DFT results

crystal; symmetry; system; functional; remark; nearest-neighbour Sb–O distance, charge state +3 [Å]; Sb displacement from the ideal lattice site, charge state +3 [Å]; nearest-neighbour Sb–O distance, charge state +1 [Å]; Sb displacement from the ideal lattice site, charge state +1 [Å]
MgZnO2; Pmc21; Sb on Zn's site, an ordered alloy; DFT-HSE06; this charge state isn't settled; 1.91; 0.28; 2.08; 0.07